First-principles data

trigonal Cu3Al2GaTe6 [P31m, No. 157] was studied in HSE06, where its calculated VBM–CBM gap equals 0.00 eV.
Within rMS-RPBEl, triclinic ordered Cu2GeSTe0.5Se1.5 [P1, No. 1] is found to have a calculated VBM–CBM gap of 0.00 eV.
Within PBEsol, the (11-20) surface of HgAlSCl [P3m1] (3.6 Å film) is found to have a calculated VBM–CBM gap of 1.88 eV.
Within HSE06+D3(BJ), a sheet of ScTaO4 [P2/m] (3 layers) is found to have a calculated VBM–CBM gap of 5.10 eV.
The (1 1 0) facet of cubic ZrAu2Ga [Fm-3m, No. 225] (t_film = 11.6 Å) was studied in PBEsol, where its calculated VBM–CBM gap equals 0.00 eV.
Cu2Co8Ni [C2/m] was studied in HSE03, where its calculated VBM–CBM gap equals 0.00 eV.
Within M06-2X, tetragonal ordered Mg0.5Zn0.5SiN2 [I-4, No. 82] is found to have a calculated VBM–CBM gap of 7.48 eV.
The (10-10) facet of trigonal In2Sn7 [P-31m, No. 162] (t_film = 9.9 Å) was studied in LDA, where its calculated VBM–CBM gap equals 0.00 eV.
tetragonal Ti5Ru4Cu [P4/m, No. 83] was studied in HISS, where its calculated VBM–CBM gap equals 0.00 eV.
Within HSE06, MgY2Sc [P4mm] is found to have a calculated VBM–CBM gap of 0.00 eV.
orthorhombic PrGeSi [Imma, No. 74] was studied in HSE06, where its calculated VBM–CBM gap equals 0.00 eV.
Within HSE06, orthorhombic TaTi2Fe3As3 [Amm2, No. 38] is found to have a calculated VBM–CBM gap of 0.00 eV.
Within rev-vdW-DF2, the (1 0 0) facet of tetragonal Ni3Ge [I4/mmm, No. 139] (t_film = 9.0 Å) is found to have a calculated VBM–CBM gap of 0.00 eV.
The (001) surface of MoCoGe [Pnma] (13.9 Å film) was studied in PBEsol, where its calculated VBM–CBM gap equals 0.00 eV.
The (10-10) facet of hexagonal Sc3IrRh2Sn3 [P-62m, No. 189] (t_film = 19.2 Å) was studied in r2SCAN, where its calculated VBM–CBM gap equals 0.00 eV.
Within WC, the (1 1 0) facet of orthorhombic MgHN [Ama2, No. 40] (t_film = 5.3 Å) is found to have a calculated VBM–CBM gap of 1.75 eV.